Calculated properties

Crystal	System	Theory	Remark	Optical effective mass along a of the undoped host in the rigid-band approximation at the same electron concentration [mₑ]	Electron optical effective mass along b from the rigid bands of the pristine host at equal carrier density [mₑ]	Optical effective mass perpendicular to the ab plane of the undoped host in the rigid-band approximation at the same electron concentration [mₑ]
β-Ga2O3 (C2/m) with Ge on 8.33% of the Ga sites (3.2×10²¹ cm⁻³)	periodic array of neutral dopants, site beside 4 O, at the undoped r2SCAN lattice, site symmetry m, no spin-orbit coupling	DFT-r2SCAN	the same calculation in HSE06 missed its lab check; another form is close in energy, and other methods may prefer it	0.625	0.583	0.574